DFT results

Al1 F7 Mg2 [C2/m, no. 12] by DD-RSH-CAM => theoretical band gap 14.23 eV
B12 Sc7 Zn3 [Pmmm, no. 47] by r2SCAN => density 4.32 g/cm³, cohesive energy 5.61 eV/atom, states at Fermi level 0.345 per eV per atom
Ca1 Ga2 Te4 [R-3m, no. 166] by HSE06+D3 => formation energy -0.71 eV/atom
Be1 N2 Zr1(01-12) surface [P3m1, no. 156] by r2SCAN => surface energy 1.30 J/m2